Simulation summary

With r2SCAN, we obtain for monoclinic Sn₃Se₂Te (P2₁/m, no. 11) a density of 6.090 g/cm³, a lattice constant a of 7.500 Å, a lattice constant b of 4.337 Å, a β of the conventional cell of 90.15 ° and a mean distance from the Sn site to its 6 nearest neighbours of 3.081 Å.
With PBEsol, we obtain for tetragonal Zr₂AgSi (zirconium silver silicide) (P4/mmm, no. 123) an energy of formation of -0.40 eV/atom.
With HSE06, we obtain for tetragonal IrGe (iridium germanide) (P4/nmm, no. 129) (with the lattice vectors of NiGe) a density of states within about 0.2 eV of the Fermi level of 0.560 states/eV per atom and a mean Fermi velocity of 5.303 10⁵ m/s.
With r2SCAN+SOC, we obtain for Sr2PbS3 (P-3m1) a mean electron mass of 0.39 m_e.
With LDA, we obtain for triclinic AlBr₂I (P1̄, no. 2) (at p = 6 GPa) (remark: without LO-TO splitting) a top optical phonon of 440 cm-1.
With LDA+SOC, we obtain for tetragonal intermetallic MgAgZn₂ (P4/mmm, no. 123) a volume of 15.3 Å³/atom.
Calculations on orthorhombic Au₂CdGeSe₂Te₂ (Fmm2, no. 42) with r2SCAN+rVV10 yield a density of states within about 0.2 eV of the Fermi level of 0.075 states/eV per atom.
Calculations on monoclinic Ga₂InB₂P₅ (Cm, no. 8) with MACE-MPA-0 (machine-learned potential) yield a bulk modulus of 81 GPa.